Calculated properties

1. PuGa$_2$Br$_5$ (Fmmm, #69): r²SCAN+rVV10 first-neighbor distance r(Ga–Br) 2.57 Å, first-neighbor distance r(Pu–Br) 2.79 Å
2. PdMnP (P-62m, #189): DFT-r2SCAN first-neighbor distance r(Mn–P) 2.33 Å, first-neighbor distance r(Pd–P) 2.47 Å
3. Ni$_3$TiGe$_2$ (P6$_3$/mmc, #194): DFT-r2SCAN first-neighbor distance r(Ni–Ge) 2.33 Å, first-neighbor distance r(Ti–Ni) 2.65 Å
4. GaNi$_{12}$Ti$_3$ (P-6m2, #187): DFT-r2SCAN shortest Ni–Ni distance 2.43 Å, first-neighbor distance r(Ni–Ga) 2.51 Å, first-neighbor distance r(Ti–Ni) 2.52 Å
5. NbTiEuNaO$_6$F (Imma, #74): DFT-r2SCAN first-neighbor distance r(Ti–O) 1.95 Å, first-neighbor distance r(Nb–O) 1.98 Å, first-neighbor distance r(Na–F) 2.18 Å, first-neighbor distance r(Eu–F) 2.27 Å
6. Ta$_2$HgRa$_3$O$_9$ (P-3m1, #164): DFT-r2SCAN first-neighbor distance r(Ta–O) 1.92 Å, first-neighbor distance r(Hg–O) 2.34 Å, first-neighbor distance r(Ra–O) 2.94 Å
7. Cs3Co(NO2)6 (Fm-3): r²SCAN+U first-neighbor distance r(N–O) 1.24 Å, first-neighbor distance r(Co–N) 1.95 Å, first-neighbor distance r(Cs–O) 3.23 Å
8. Rh$_9$FeTi$_2$ (P4/mmm, #123): DFT-r2SCAN first-neighbor distance r(Fe–Rh) 2.67 Å, shortest Rh–Rh distance 2.67 Å, first-neighbor distance r(Ti–Rh) 2.69 Å
9. Np$_2$BiNa$_3$Se$_6$ (C2/m, #12): r²SCAN+rVV10 first-neighbor distance r(Bi–Se) 2.94 Å, first-neighbor distance r(Np–Se) 2.94 Å, first-neighbor distance r(Na–Se) 3.00 Å
10. PtCu7 (Fm-3m): DFT-r2SCAN shortest Cu–Cu distance 2.57 Å, first-neighbor distance r(Pt–Cu) 2.57 Å
11. InPd$_4$Sr (F-43m, #216): DFT-r2SCAN shortest Pd–Pd distance 2.70 Å, first-neighbor distance r(Pd–In) 3.18 Å, first-neighbor distance r(Sr–Pd) 3.18 Å
12. Nb$_3$SBrCl$_6$ (P3m1, #156): r²SCAN+rVV10 first-neighbor distance r(Nb–S) 2.39 Å, first-neighbor distance r(Nb–Cl) 2.41 Å, first-neighbor distance r(Nb–Br) 2.78 Å
13. Ag$_2$Y$_2$GeSi (P-6m2, #187): DFT-r2SCAN first-neighbor distance r(Ag–Ge) 2.54 Å, first-neighbor distance r(Ag–Si) 2.54 Å, first-neighbor distance r(Y–Ag) 3.15 Å
14. SnNb$_4$Ta$_3$ (P4/mmm, #123): DFT-r2SCAN first-neighbor distance r(Ta–Nb) 2.84 Å, first-neighbor distance r(Nb–Sn) 2.93 Å
15. Ir$_2$CoLa$_6$ (P2$_1$/c, #14): DFT-r2SCAN first-neighbor distance r(La–Co) 2.62 Å, first-neighbor distance r(La–Ir) 2.86 Å
16. Ga$_4$Ir$_5$Ca$_2$ (Fmmm, #69): DFT-r2SCAN first-neighbor distance r(Ir–Ga) 2.43 Å, first-neighbor distance r(Ca–Ga) 3.21 Å